Computed values

SiH3CH3 adsorbed on Ni/Si-terminated NiSi(111) precovered with 1.9 dmap per nm², 1.54 nm² cell, dmap: 1-dimethylamino-2-propoxide by rev-vdW-DF2 (remark: an adsorbed state may be short-lived; the layer has a lower arrangement that the search missed) -> intramolecular C–H bond length of the adsorbed species 1.10 Å, intramolecular C–Si bond length of the adsorbed species 1.87 Å, intramolecular Si–H bond length of the adsorbed species 1.50 Å
CH3F on Si-terminated Mo5Si3(110) by rev-vdW-DF2 -> intramolecular C–H bond length of the adsorbed species 1.10 Å, intramolecular C–F bond length of the adsorbed species 1.41 Å